Computed values

Compound  Case  Method  Remark  Ionization potential (IP) [eV]
VReS4  sheet, -1% biaxial strain in its plane  r²SCAN  -  5.81
MoSTe  2D form  PBE  doubtful  4.39
NiAsS₃  2D form, in the unit cell of NiPS₃  revPBE  doubtful  5.09
W2MoS3Se3  sheet  BLYP  doubtful  5.13
Bi2Se3  sheet  PBEsol  -  5.92
ordered Cd₀.₅Zn₀.₅F₂  2D form  rSCAN  -  9.12
AsP  sheet  PBEsol  -  4.54
SnZrS₄  2D form, in the unit cell of ZrSnSe₄  HSE06  -  7.39
Hf3ZrSe8  sheet  PBE  -  5.58
ordered InSe₀.₇₅S₀.₂₅  2D form  PBEsol  doubtful  5.95
HfSeTe  2D form  PBE  doubtful  4.93
titanium(II) bromide (TiBr₂)  2D form, uniaxially strained by -1.2% along a shortest lattice vector  r²SCAN  -  4.63
ordered Sb₂Se₁.₅Te₁.₅  2D form, in-plane strain: +3%, biaxial  PBEsol  doubtful  5.07
GeBi2Se2Te2  sheet  LDA  doubtful  4.62
ordered In₀.₅Ga₀.₅S  2D form  PW91  -  6.36
SnSb2Te4  sheet  HSE06@PBE  -  4.75